Compound	System	Theory	Remark	Saturation density of molecules, until sites are exhausted or further molecules bind over 0.5 eV more weakly than the first [molecules per nm²]
methylated amorphous SiO<sub>2</sub> with 2.8 Si-CH<sub>3</sub>/nm² and 1.4 OH/nm² (model of SiOCH)	inhibitor layer of bis(dimethylamino)dimethylsilane (bound by SiMe2(NMe2)2 + H* → SiC4H12N* + C2H7N), 1.45 nm² cell	optB88-vdW//r²SCAN+rVV10	r2SCAN+rVV10 missed its lab check on layers' densities and losses; another form might fill its gaps; one patch of a glass that a learned potential made; the slab may have a lower form	0.7